Calculated properties

| formula | case | method | remark | result |
|---|---|---|---|---|
| Si(111)/SiO2 interface | Si dangling bond (backed by three Si, a centre of the Pb family) near the interface, 0.9 Å into the Si from interface 2 | HISS | one site in one model; the same calculation in HSE06 failed its lab check | effective correlation energy U_eff at charge state 0 1.09 eV |
| N + Ga system (two neutral atoms in free space) | lowest electronic state found, head-on collision, by centre-of-mass energy | scalar-relativistic CCSD(T) | not checked against measurements | apsis of the collision at 1 eV 1.426 angstrom; apsis of the collision at 3 eV 1.333 angstrom; apsis of the collision at 10 eV 1.183 angstrom; apsis of the collision at 30 eV 0.998 angstrom; apsis of the collision at 100 eV 0.759 angstrom; apsis of the collision at 300 eV 0.558 angstrom |